DFT results

BeO2 (beryllium peroxide) (Pa-3, cubic), ε_biax = +1% in the (001) plane / PET-OMAD-S (machine-learned potential) / energy relative to the unstrained cell 1.362 meV/atom / mean in-plane stress, positive in tension 3.261 GPa
ordered Ga0.5Al0.5BN2 (R3m, rhombohedral), P = 9 GPa / HSE12 / computed band gap 4.35 eV